TASK gives a Si dangling bond (backed by three Si, a centre of the Pb family) near the interface of SiO₂ with incorporated nitrogen on Si(110) (in the silicon, 0.8 Å away from interface 1) (remark: one site in one model; one charge is only metastable; the same calculation in HSE06 failed its lab check) a (+1/0) charge transition level above the Si VBM of -0.22 eV.